Calculated properties

With HSE06 on r2SCAN geometries, we obtain for Si on the C sublattice at the Si-terminated core of the 30° basal-plane Shockley partial in hexagonal carborundum [P63mc, no. 186] (4H polytype, Burgers vector 1/3⟨1-100⟩, line along ⟨11-20⟩, glide plane (0001), core structure: glide set, with its core atoms paired along the line, one defect per 12.3 Å of line) (remark: the same calculation in r2SCAN missed its lab check in Si) a binding energy to the dislocation (positive if they attract, charge 0) of 1.41 eV.

With HSE06 ΔSCF, we obtain for a Ge atom (bonded to 2 O at 1.75 to 2.04 Å and 2 Ge at 2.43 to 2.45 Å; 2.5 Å from the defect's centre; 1.0 Å into the Ge from the interface) at interstitial H (charge +1; 0.1 Å into the amorphous GeO2 from the interface) in a stack of GeO2 layer on the (001) surface of germanium (remark: atoms' shifts narrowly missed their lab check; one small model of the interface) a core-level Ge 2p binding-energy shift (relative to the same atom without the defect) of 0.75 eV.

Calculations on a C atom (bonded to 3 Si at 1.79 to 1.80 Å; 1.7 Å from the defect's centre; 0.4 Å into the 4H-SiC from the interface) at interstitial H (charge -1; 1.2 Å into the amorphous SiO2 from the interface) in a stack of 4H-SiC(1-100)/SiO2 interface structure with PBEsol ΔSCF on HSE06 geometries (remark: atoms' shifts narrowly missed their lab check; one small model of the interface; its carriers may lie in a trap of the stack's own; the H stays a proton, with its electrons on the stack's own atoms) yield a core-level C 1s binding-energy shift (relative to the same atom without the defect) of -3.44 eV, an initial-state part of the C 1s shift (relative to the same atom without the defect) of -3.21 eV and a final-state (screening) part of the C 1s shift (relative to the same atom without the defect) of -0.23 eV.

Calculations on a Ta atom (in Cl4Ta; bonded to 4 Cl, and to O and F of the surface) of reacted TaCl5 (split into Cl4Ta (on F, O and Zn) and Cl (on Zn)) on wurtzite ZnO(10-10) face after fluorination to 11.9 F atoms per nm² (surface coverage 0.75 nm⁻²) with r2SCAN ΔSCF on r2SCAN+rVV10 geometries (remark: its lab check passed, but had no case like this; the surface is metastable, as it has a lower form; its calibration, in a metal, may not carry over; other products may be lower; less sure, as electrons probably drifted into a level that the hole pulls down; functionals disagree widely; less sure for a transition metal in a compound) yield a core-level Ta 4f7/2 binding energy (from the vacuum level of the adsorbate-free surface, calibrated to one measured line) of 33.83 eV.

Calculations on V_O with 2 N substituting for 2 adjacent O, near the amorphous SiO2/amorphous InGaZnO4 interface (0.3 angstroms inside the SiO2 (amorphous) from interface 1) with HSE06 (remark: one site in one model; a metastable level; the defect moves or rebonds away from this site; includes a wider rearrangement of the stack; this method missed its lab check) yield a transition level above valence band of amorphous InGaZnO4 (+1/0) of 1.03 eV.

Calculations on the etch step (*O)Si(CH3)3 + HF(g) + NH3(g) → *OH + NH3(g) + SiF(CH3)3(g) (HF breaking the last Si-O back bond, with NH3 as the proton's relay) on α-cristobalite SiO2(101) with 2.4 OSiMe3 and 2.4 OH per nm² (1.63 nm² cell) with transition-state theory on ωB97M-V//r2SCAN+rVV10 (remark: r2SCAN+rVV10 missed its lab check on barriers) yield a log10 of the rate constant of crossing the barrier in s⁻¹ (from the adsorbed state, 25 °C) of -6.7, a log10 of the rate constant of crossing the barrier in s⁻¹ (from the adsorbed state, 250 °C) of 1.5 and a log10 of the rate constant of crossing the barrier in s⁻¹ (from the adsorbed state, 600 °C) of 5.9.

With PBEsol ΔSCF on r2SCAN geometries, we obtain for Cl on Se's site in zinc-blende ZnSe [F-43m] (charge +1, atom: Se with 4 Zn at 2.41 to 2.48 Å, 4.0 Å from the defect) (remark: such values missed their lab check, which had only other elements) a core-level Se 3d binding-energy shift (relative to the perfect crystal) of 0.38 eV.

With DD-PBE0 on HSE06 geometries, we obtain for Ti on Hf's site next to Zr on Hf's site in HfO2 [Pca21] (charge -2, spin 1, about C1 symmetry, nucleus: Hf with 7 O at 2.06 to 2.23 Å, 3.38 Å from the atom with the most spin) (remark: hardly checked against measurements for such a metal; the electron may be partly the host's own; the isotropic part lacks core polarization) an isotropic ¹⁷⁷Hf hyperfine coupling a of 3.65 MHz and an axial ¹⁷⁷Hf hyperfine coupling b (A∥ = a + 2b) of -0.13 MHz.

Calculations on the aqueous conversion of [In(C4H4O6)(OH)(H2O)4] (octahedral, singlet, ligand bound by 1 carboxyl O, protonated at alcohol O ×2) to [In(C4H4O6)(OH)(H2O)2] (octahedral, singlet, ligand bound by 1 alcohol OH and 2 carboxyl O, protonated at alcohol O and coordinated alcohol O) (balanced by liquid water; ligand, in any protonation state: L-tartrate) with ωB97M-V/SMD//B3LYP-D4 with 12 explicit outer waters and a learned potential's vibrations (remark: not checked against measurements; unsure by about 10 kJ/mol) yield a standard Gibbs energy change at 25 °C of 5.0 kJ/mol.

With r2SCAN+rVV10, we obtain for a short-circuited TiN(111)/Hf0.5Zr0.5O2(001)/TiN(111) capacitor with a polar Pca2_1 film and Ti-terminated electrodes (8 cation planes thick, ordered alloy, rock-salt TiN strained to fit the film, abrupt single-domain model, polarization counted from cubic fluorite, with W in place of all the outermost cations and 1 O added for each outermost cation at its top interface, polarized away from the top interface, planes counted from the interface that the polarization points away from) (remark: not checked against measurements; the film became distorted at an interface) a density of states at the Fermi level in cation plane 1 of 1.1 per eV per cation, a density of states at the Fermi level in cation plane 2 of 0.034 per eV per cation, a density of states at the Fermi level in cation plane 3 of 0.0021 per eV per cation, a density of states at the Fermi level in cation plane 4 of 0.00014 per eV per cation, a density of states at the Fermi level in cation plane 5 of 0.00031 per eV per cation and a density of states at the Fermi level in cation plane 6 of 0.0057 per eV per cation.

With LAK on r2SCAN geometries, we obtain for an O atom (bonded to 2 In and 1 Zn at 1.96 to 2.14 Å) in a-InZnO (In:Zn = 1:2) (melt-quench model no. 4, without defects) (remark: such values missed their lab check; a learned potential made the glass) a quadrupole coupling C_Q of ¹⁷O of 5.00 MHz.

Calculations on interstitial As in ZnInGaO4 [R3m] (ordered model, charge +3, no free-carrier scattering, 1e20 defects/cm³, averaged over directions) with r2SCAN + T-matrix and Boltzmann transport (remark: this method missed its lab check on dopants that give free carriers; the defect's scattering is probably a little low; the real, disordered material conducts heat much less well; probably a little high, from the phonon mesh; rough, as an atom is too loosely held to be harmonic) yield a reduction of the lattice thermal conductivity at 300 K of 50 % and an added thermal resistivity at 300 K of 42 m K/kW.

With r2SCAN, we obtain for a defect pair of a calcium-for-gallium substitution and a beryllium-for-gallium substitution in beta-gallium sesquioxide (charge 0, on the Ga site with 4 O at 1.84 to 1.87 Å and the Ga site with 6 O at 1.94 to 2.08 Å, atom: O with 1 O at 1.51 Å, 1 Be at 1.72 Å, 1 Ga at 2.16 Å and 1 Ca at 2.40 Å, 1.7 Å from the defect) a Bader charge of O (ground state) of -0.78 e and a change in the Bader charge of O (from the perfect crystal) of 0.52 e.

With r2SCAN+rVV10, we obtain for one boron atom on suspended defect-free monolayer 1H-WSe2 (in the landing configuration) (remark: bonds of the sheet break open) a calculated gap between the filled and empty levels at Γ (in a periodic sheet of 81 atoms) of 0.53 eV.

Calculations on a C atom (bonded to 3 H and C) of intact adsorbed EtOH on hydroxyl-covered α-Al2O3(1-102) bearing 4.1 bridging and 4.1 terminal OH per nm² (surface coverage 0.82 nm⁻²) with PBEsol ΔSCF on r2SCAN+rVV10 geometries yield a core-level C 1s binding energy (from the vacuum level of the adsorbate-free surface, calibrated to one measured line) of 290.27 eV.

With HSE06, we obtain for Te on Si's site near the interface of pseudomorphic Si0.75Ge0.25 on Si(001) (2.0 Å into the Si from interface 1, at a site bonded to 4 Si) (remark: one site in one model; this method missed its lab check) an isotropic Si-29 hyperfine coupling of the atom with the most spin (charge state +1) of -30.5 MHz.

Calculations on gaseous ZrH3 (name: zirconium trihydride) with binary-encounter-Bethe (BEB) theory on G0W0 levels//ωB97X-D3(BJ) (remark: not checked against measurements) yield a total electron-impact ionization cross section at 8 eV of 0.0394 Å², a total electron-impact ionization cross section at 10 eV of 0.304 Å², a total electron-impact ionization cross section at 12 eV of 1.07 Å², a total electron-impact ionization cross section at 15 eV of 2.63 Å², a total electron-impact ionization cross section at 20 eV of 4.51 Å² and a total electron-impact ionization cross section at 30 eV of 6.36 Å².

With PBE0-D3(BJ)//ωB97X-D3(BJ), we obtain for the gas-phase dissociation IrCp(NCMe) → IrCp + MeCN (NCMe: acetonitrile) (remark: not checked against measurements) a bond dissociation energy at 0 K of 3.15 eV.

With rev-vdW-DF2, we obtain for atomic Si adsorbed on Si-terminated tetragonal WSi2(112) precovered with 14.5 Si per nm² (supercell area of 1.24 nm²) (remark: the search may have missed a lower arrangement of the layer) a net Bader charge on the adsorbate of 0.24 e, a work function change on adsorption of -0.11 eV and a highest harmonic wavenumber of the adsorbate of 295 cm-1.

With B2GP-PLYP-D3(BJ)//ωB97X-D3(BJ), we obtain for the gas-phase dissociation Ta(CH2SiMe3)Cl4 → Ta(CH2SiMe3)Cl3 + Cl (remark: not checked against measurements) a bond dissociation energy at 0 K of 4.03 eV.

With r2SCAN on r2SCAN+rVV10 geometries, we obtain for a surface C atom (bonded to 3 C, and to O of the adsorbate; level with the adsorbate-free surface's top heavy atom) beside reacted atomic O (turned into OH (with H from the slab, on C)) on diamond(100)-(2×1), with one H on each dimer atom (coverage 0.99 per nm²) (remark: other products may be lower) a Bader charge of C (ground state) of 0.49 e and a Bader charge of C (with the core hole, counting its charge) of -0.44 e.

With r2SCAN ΔSCF, we obtain for a Mo atom (bonded to 1 N at 2.14 Å, 8 Mo at 2.58 to 3.19 Å and 1 Si at 2.58 Å; bonded to the added N; in the electrode's outer plane) at N on O's site (1.5 Å outside the electrode's outer plane) in a stack of Mo(110)/amorphous SiO2/Mo(110) with an excess of 1.8 O atoms nm⁻² (remark: atoms' shifts narrowly missed their lab check; one small model of the interface; the stack has a lower, rebuilt form) a core-level Mo 3d binding-energy shift (relative to the same atom without the defect) of -0.16 eV.

With ωB97X-D3(BJ), we obtain for Ir(EtCp)(CO)2 + CH3 → Ir(cyclo[C(CHCH3)CHCHCHCH])(CO)2 + CH4 in the gas phase a C-H distance (reacting bond in the first reactant) of 1.10 Å, a C-H Mayer bond order (reacting bond in the first reactant) of 0.94, a Hirshfeld charge on the Ir in the first reactant of 0.04 e and a Hirshfeld charge on the C at the reaction site in the first reactant of -0.07 e.

Calculations on the etch step (*N)2Si(OH)2 + H2O(g) → (*N)Si(OH)3 + *NH (H2O breaking the Si-N back bond, with a neighbouring group of the surface as the proton's relay; once the site has reacted with 1 H2O) on β-Si3N4(10-10) with 4.5 NH2 and 4.5 NH per nm² (1.32 nm² cell) with HSE06-D3(BJ)//r2SCAN+rVV10 with a CCSD(T) cluster correction (remark: not checked against measurements) yield an adsorption energy before reaction (negative if bound) of -0.60 eV and a reaction energy (from the separated reactants to the product) of -0.20 eV.

With r2SCAN, we obtain for a defect pair of a lithium-for-aluminum substitution and a boron-for-aluminum substitution in aluminium nitride (charge -1, C1 symmetry, local vibrational mode: the only one found about its light atoms, mostly of atoms other than the defect's B and Li, in a phonon gap) (remark: further local modes may be missing) a share of the mode's kinetic energy (on an N 1.95 Å from the defect's Li) of 0.03.

Calculations on a Cl atom (bonded to Nb; Cl-Nb 2.26 Å) of intact adsorbed NbCl5 on hydrogen-passivated Si(100)-2×1 surface with a single H on every dimer atom (surface coverage 0.85 nm⁻²) with r2SCAN ΔSCF on r2SCAN+rVV10 geometries (remark: not checked against measurements; less sure, as electrons probably drifted into a level that the hole pulls down) yield a core-level Cl 2p3/2 binding-energy shift (relative to Cl bonded to Nb in gaseous NbCl5, a mean over 5 such atoms) of -1.42 eV and a final-state (screening) part of the Cl 2p3/2 shift (relative to Cl bonded to Nb in gaseous NbCl5, a mean over 5 such atoms) of -1.40 eV.

With rev-vdW-DF2, we obtain for the splitting of surface-bound N2H4 into 2 surface-bound NH2 fragments on ruthenium(10-15) with a pre-existing oxygen coverage of 8.9 atoms per nm² (supercell area of 1.35 nm²) (remark: the layer rearranges into a higher form than its reference, and a lower one may exist; the search may have missed a lower arrangement of the layer) a N-N distance in the transition state (breaking bond) of 2.17 Å, a magnitude of the transition state's imaginary frequency (rigid slab) of 250 cm-1, a net Bader charge on the adsorbate in the transition state of -0.06 e and a zero-point correction to the forward barrier of -0.15 eV.

Calculations on zinc-doped 3C-SiC (F-43m) with [Zn_C] = 7.6×10²⁰ cm⁻³ (1.56% of that sublattice) (neutral dopants on a regular lattice, r2SCAN cell of the dopant-free crystal, SOC off) with LAK on r2SCAN geometries (remark: not checked against measurements) yield a shift on doping of the lowest level into which the valence band edge splits (majority spin) of -0.109 eV, a spectral weight of the lowest level into which the valence band edge splits (majority spin) of 87 %, a shift on doping of the second-lowest level into which the valence band edge splits (majority spin) of 1.464 eV and a spectral weight of the second-lowest level into which the valence band edge splits (majority spin) of 10 %.

With TASK on r2SCAN+rVV10 geometries, we obtain for a short-circuited ZrB2(0001)/ZrO2(001)/ZrB2(0001) capacitor with a polar Pca2_1 film and Zr-terminated electrodes (monodomain ferroelectric 8 cation layers thick, AlB2-phase ZrB2 strained to be commensurate with it, sharp interfaces, zero of polarization at cubic fluorite) (remark: the same calculation in HSE06 missed its lab check; the film became distorted at an interface) an electron barrier (interface that the polarization points away from) of 1.02 eV, an electron barrier (interface that the polarization points toward) of 0.65 eV, a hole barrier (interface that the polarization points away from) of 4.07 eV and a hole barrier (interface that the polarization points toward) of 4.44 eV.

With r2SCAN with HSE06 band edges, we obtain for a gadolinium-for-beryllium substitution in wurtzite beryllium monoxide (Δμ_i = 0 for all elements, relative to the elemental phases) (remark: the guest's 4f shell is frozen; not checked against measurements) a formation energy with Fermi level in mid gap of 4.40 eV and a most stable charge with Fermi level in mid gap of 1 e.

Calculations on Ar migration by the interstitial mechanism in Ti2AlC [P63/mmc] (on the way Ar takes a site of Al and pushes that atom out) with PBEsol on rescaled r2SCAN geometries (remark: not checked against measurements; one hop wasn't confirmed by a DFT saddle, so a barrier may be higher; a lower path may have been missed) yield a migration barrier for diffusion in three dimensions (without zero-point energy) of 5.75 eV and a migration barrier for diffusion in three dimensions (with zero-point energy from r2SCAN) of 5.75 eV.

With r2SCAN, we obtain for N on O's site next to N on O's site in α-quartz GeO2 [P3121] (charge +1, C1 symmetry, atom: the other of the defect's two N, with 1 N and 2 Ge as neighbours) an on-site force constant (stiffest axis, with all other atoms held) of 37.7 eV/Å², an on-site force constant (middle axis, with all other atoms held) of 24.7 eV/Å² and an on-site force constant (softest axis, with all other atoms held) of 5.54 eV/Å².